am-Ga<sub>2</sub>O<sub>3</sub>, Ga atom (bonded to 4 O; 3.39 Å from the defect) at interstitial H (charge +1; as a hydroxyl; nearest metals Ga at 2.4 Å, Ga at 2.6 Å, Ga at 2.6 Å, Ga at 3.1 Å and Ga at 3.4 Å) | DFT (r2SCAN) (remark: such values missed their lab check; a learned potential made the glass; includes a lasting rearrangement of the glass) | ⁷¹Ga quadrupole coupling constant (C_Q) 27.3 MHz | asymmetry parameter η of the electric field gradient tensor 0.22
amorphous InGaZnO4 of low density (5.24 g/cm³), Ga atom (bonded to 4 O; 3.62 Å from the defect) at interstitial H (charge -1; as a hydroxyl; nearest metals Zn at 2.7 Å, In at 2.7 Å, Ga at 3.0 Å, Ga at 3.1 Å and In at 3.2 Å) | HSE06 on r2SCAN geometries (remark: such values missed their lab check; a learned potential made the glass; metals trap two of the electrons, and in HSE06 such forms are almost never as stable as charge +1; includes a lasting rearrangement of the glass) | ⁷¹Ga quadrupole coupling constant (C_Q) -8.6 MHz
amorphous In-Ga-Zn-O (In:Ga:Zn = 1:3:2), Ga atom (bonded to 4 O at 1.80 to 1.87 Å) (the higher in coupling of 2 such), melt-quench model no. 7, without defects | HSE06 on r2SCAN geometries (remark: such values missed their lab check; a learned potential made the glass) | ⁷¹Ga quadrupole coupling constant (C_Q) 17.8 MHz
amorphous In-Ga-Zn-O (In:Ga:Zn = 2:1:1), Ga atom (neighbours O at 1.81, 1.84, 1.90 and 2.30 Å; H at 1.69 Å; nearest metal Zn at 2.93 Å; 1.69 Å from the defect) at interstitial H (charge -1; as H on metal; nearest metals Ga at 1.7 Å, Ga at 1.7 Å, Ga at 2.8 Å, Ga at 3.1 Å and Zn at 3.3 Å) | LAK on r2SCAN geometries (remark: such values missed their lab check; a learned potential made the glass; usually not the lowest form at this charge; the sign means little, as η is near 1) | ⁷¹Ga quadrupole coupling constant (C_Q) -18.4 MHz | asymmetry parameter η of the electric field gradient tensor 0.93
non-crystalline Ga-Zn oxide of metal composition Ga:Zn = 5:1, Ga atom (bonded to 5 O at 1.86 to 2.06 Å), melt-quench model no. 2, without defects | DFT (r2SCAN) (remark: such values missed their lab check; a learned potential made the glass) | ⁷¹Ga quadrupole coupling constant (C_Q) -17.2 MHz | asymmetry parameter η of the electric field gradient tensor 0.51
non-crystalline In-Ga oxide of metal composition In:Ga = 3:1, Ga atom (bonded to 4 O at 1.82 to 1.86 Å) (the lower in coupling of 2 such), melt-quench model no. 4, without defects | LAK on r2SCAN geometries (remark: such values missed their lab check; a learned potential made the glass) | ⁷¹Ga quadrupole coupling constant (C_Q) 9.3 MHz
amorphous In-Ga-Zn-O (In:Ga:Zn = 1:1:2), Ga atom (bonded to 5 O at 1.83 to 2.25 Å), melt-quench model no. 3, without defects | r2SCAN with semicore states (remark: such values missed their lab check; a learned potential made the glass) | ⁷¹Ga quadrupole coupling constant (C_Q) 28.2 MHz